At the DFT (r2SCAN) level, a neutral oxygen vacancy defect (v_O) (site 1 of 2) in H3CuZnO3Cl (space group P2_1/m) (36 atoms per supercell, pure elements as reference) shows an energy of formation of 3.12 eV.

At the DFT (r2SCAN) level, an arsenic dopant on a phosphorus site (As_P) (site 2 of 3) in SrP2 (space group P2_1/c) (site fraction 1/24) shows a substitutional energy of 0.12 eV.

At the MACE-MPA-0 (machine-learned potential) level, a neutral phosphorus vacancy defect (v_P) (site 4 of 8) in ordered In0.125Ga0.75Al0.125P (space group P1) (32 atoms per supercell, pure elements as reference) shows an energy of formation of 1.90 eV.

According to rVV10, a selenium dopant on a sulfur site (Se_S) (site 6 of 8) in ordered TaW0.5Mo0.5S4 (space group P3m1) (site fraction 1/32) has a DOS within ~0.4 eV of EF of 0.343 states/eV per atom.

At the DFT (r2SCAN) level, Zn substituting for Cu in AuCuIn (space group I4mm) (1 in 9) shows a substitutional energy of -0.12 eV.

At the DFT (PBEsol) level, FeCoGe4 (space group Cmmm) shows an atomic volume of 16.3 Å^3/atom.

At the HSE12 level, the (010) surface of Ga2PAs (space group P21/m) (17.6 Å film) shows a CBM depth below vacuum of 3.98 eV.

At the DFT (r2SCAN) level, ordered Ba2Sn0.75Ge0.25P2 (space group P1) shows a density of 4.671 g/cm3, a ⟨dNN⟩ of 2.743 Å, a cell length a of 7.675 Å, a cell length b of 8.765 Å, a unit-cell edge length c of 9.718 Å and an average distance between Ge and its 3 nearest neighbours of 2.427 Å.